Calculated properties

Compound & Symmetry & Case & Functional & Formation energy [eV atom⁻¹] \\
\hline
CrMg$_{3}$Se$_{4}$ & Pm$\bar{3}$m & - & DFT-r2SCAN & -1.3 \\
Y$_{4}$Ge & P$\bar{1}$ & - & DFT-r2SCAN & -0.4 \\
CaAu3BiF2 & P21/c & - & DFT-r2SCAN & -1.8 \\
RuW & Pmma & spin-paired calculation & DFT-r2SCAN & 0.1 \\
SnBiF$_{5}$ & C2/m & - & r2SCAN+rVV10 & -2.5 \\
GaP3N6 & P1 & - & r2SCAN+rVV10 & -0.6 \\
VRhS$_{3}$ & P2$_{1}$/c & - & r2SCAN+rVV10 & -0.9 \\
KBC$_{2}$O$_{6}$ & C2 & - & DFT-r2SCAN & -1.8 \\